DFT results

r2SCAN+rVV10 predicts that Ru_5 supported on CH3-passivated Si(111), every top-layer Si atom capped by a single CH3 (most favorable lying-down configuration) (remark: may include a change of the surface itself; an atom lies within the surface; the lowest form lies wholly beneath the top layer; the flat form isn't level) has a min. d(Ru–Ru), intracluster of 2.74 Å, a d_min(Si_surf) of 2.30 Å, a cluster net spin magnetic moment from Hirshfeld analysis of 0.1 Bohr magnetons and an energy to detach the cluster from the support with its shape held frozen (positive if bound) of 22.34 eV.